First-principles data

Q: What does DFT-PBE give for VSiC2 (P3m1) (+1.6% biaxial strain in the (0001) plane)?
A: The DOS within ~0.2 eV of E<sub>F</sub> is 0.393 states/eV per atom.

Task: estimate the DFT-PBEsol result for B2 AlIr (#221).
Answer: average electron speed at the Fermi level 3.984 10⁵ m/s, shear modulus (VRH average) 97.73 GPa, Young's modulus (Voigt–Reuss–Hill average) 259.0 GPa, elastic constant C<sub>11</sub> 324.4 GPa, elastic constant C<sub>12</sub> 208.3 GPa and elastic constant C<sub>44</sub> 138.5 GPa

Task: estimate the PBE+D3(BJ) result for 6H-CGe (#186) (started as P63mc).
Answer: ΔE relative to P63/mmc -511.6 meV/atom

Q: What does PET-OMat-S (machine-learned potential) give for hexagonal N<sub>2</sub>NbV (#194)?
A: The E<sub>form</sub> is -1.04 eV per atom.